First-principles data

Formula	Symmetry	Case	Functional	Remark	Result
NiRbC₂N₂Br	I4/mmm	neutral point defect V_Ni (next to 4 N), 28 atoms per supercell	r²SCAN+rVV10	doubtful: the cell isn't fully relaxed	net spin moment of the cell 2 μB; largest spin moment on one atom 1.571 μB
CaLa2ZrO6	P21/c	(010) surface, 9.0 Å film	hybrid DFT (HSE06)	-	theoretical smallest direct gap 4.579 eV
Sb₃AsTe₃	C2/m	neutral point defect Te_Sb (site 3 of 3), 42-atom cell, μi = μi(pure element)	HSE06+D3(BJ)	doubtful: it includes the strain energy of another functional's geometry	formation energy 1.2 eV
In₂Cd₄CuNaS₈	Amm2	-	WC	-	formation energy -0.6 eV/atom
beta-sulfuric anhydride	-	point defect Pt_S, 12.5% Pt doping	HSE06+D3	-	theoretical widest gap near the Fermi level 2.307 eV; theoretical gap between filled and empty levels 2.307 eV; net spin moment of the cell 2 μB; largest spin moment on one atom 0.608 μB
dimolybdenum trioxide (Mo₂O₃)	R-3c	-	hybrid DFT (HSE06)	-	theoretical band gap 0.0 eV
IrMnTiGe	F-43m	(110) face, 6.3 Å thick film	DFT (PBEsol)	-	mean distance to the nearest neighbour 2.513 Å; distance between the film's outermost nuclei 4.569 Å; shortest distance between two atoms 2.472 Å
Na₂KP	Pmmn	neutral point defect Fᵢ, 32 atoms per supercell	DFT (r2SCAN)	-	theoretical widest gap near the Fermi level 0.800 eV; theoretical gap between filled and empty levels 0.000 eV
ordered NbMoS₃.₅Se₀.₅	P3m1	neutral point defect V_S (site 6 of 7), 36 atoms per supercell	r²SCAN+D3(BJ)	-	mean outward shift of the defect site's first shell of neighbours 0.029 Å; largest shift of a host atom 0.129 Å
BiZn₂Y₅	I4/mcm	-	BEEF-vdW	-	density of states within about 0.4 eV of the Fermi level 0.989 states/eV per atom
Co3GaAl2In	C2/m	-	OFR2	doubtful: it includes the strain energy of another functional's geometry	formation energy -0.2 eV/atom
W₂Ca₃N₆	I4/mmm	-	DFT (r2SCAN)	-	lattice constant a 3.885 Å; lattice constant c 19.68 Å; density 6.397 g/cm³; mean distance to the nearest neighbour 2.045 Å; shortest distance between two atoms 1.806 Å